Q: What does r2SCAN+rVV10, from the Fermi surface give for ScNb₃C₄ (space group P4/mmm, No. 123)?
A: The average unscreened plasma frequency is 5.01 eV.

Task: estimate the r2SCAN+rVV10 result for ScPdAs (space group F4̄3m, No. 216).
Answer: V/N 18.7 Å³ per atom